Simulation summary

Ti2VAu [P42/mmc] was studied in PET-MAD-S 1.6 (machine-learned potential), where its formation enthalpy equals -0.25 eV atom⁻¹. Within SG4, Cd2Hg3STe4 [Cm, No. 8] is found to have a formation enthalpy of -0.20 eV atom⁻¹. Ta2PtPd [Amm2, No. 38] was studied in HSE06, where its formation enthalpy equals -0.48 eV atom⁻¹. Within PBEsol+D3(BJ), CaCu4Tl [F-43m, No. 216] is found to have a formation enthalpy of -0.13 eV atom⁻¹. CaMg6In2 [P4/mmm, No. 123] was studied in PBEsol, where its formation enthalpy equals -0.13 eV atom⁻¹. MgRh5 [P-62m, No. 189] was studied in PBEsol, where its formation enthalpy equals -0.08 eV atom⁻¹. Within r²SCAN, wurtz-stannite AgCd2GaSe4 [Pmn21] is found to have a formation enthalpy of -0.65 eV atom⁻¹. Within r²SCAN+rVV10, Co4GaSn3 [Pmmm] is found to have a formation enthalpy of 0.13 eV atom⁻¹. Within HSE06, CrGaV2O8 [C2/m, No. 12] is found to have a formation enthalpy of -2.30 eV atom⁻¹. Within HSE06, K4ZnSb2 [R-3m, No. 166] is found to have a formation enthalpy of -0.50 eV atom⁻¹. ZrTiPd2Cu2Al2 [P-4m2, No. 115] was studied in PET-MAD-S 1.6 (machine-learned potential), where its formation enthalpy equals -0.60 eV atom⁻¹. Within SCAN+rVV10, NiAl4Si [P4/mmm, No. 123] is found to have a formation enthalpy of -0.26 eV atom⁻¹. ordered Ga0.5Al0.5As [Pmn21, No. 31] was studied in PBEsol, where its formation enthalpy equals -0.37 eV atom⁻¹. SrIn2P2 [R-3m, No. 166] was studied in PBEsol, where its formation enthalpy equals -0.61 eV atom⁻¹. Within r²SCAN+D3(BJ)-ATM, BaAu2SiTe3Se [P1, No. 1] (remark: doubtful: it includes the strain energy of another functional's geometry) is found to have a formation enthalpy of -0.66 eV atom⁻¹. Within r²SCAN, Cu2InBTe3Se [P1] is found to have a formation enthalpy of -0.15 eV atom⁻¹. CuNbO3 [C2/m, No. 12] was studied in HSE06, where its formation enthalpy equals -2.07 eV atom⁻¹. NbSi3C4 [R3m] was studied in r²SCAN, where its formation enthalpy equals -0.13 eV atom⁻¹. Within MACE-MPA-0 (machine-learned potential), In5Sn [C2, No. 5] is found to have a formation enthalpy of 0.01 eV atom⁻¹. Within r²SCAN, Ga8NP7 [P-4m2] is found to have a formation enthalpy of -0.47 eV atom⁻¹. Within PET-OMat-S (machine-learned potential), RhCdAuZn3 [I4/mmm, No. 139] is found to have a formation enthalpy of -0.22 eV atom⁻¹. Within PBEsol, Mo4AuC2As [P-6m2, No. 187] is found to have a formation enthalpy of -0.08 eV atom⁻¹. GaAl2BP4 [Amm2] was studied in WC, where its formation enthalpy equals -0.32 eV atom⁻¹. Within HSE06, SrYCuSe3 [Cmcm, No. 63] is found to have a formation enthalpy of -1.79 eV atom⁻¹.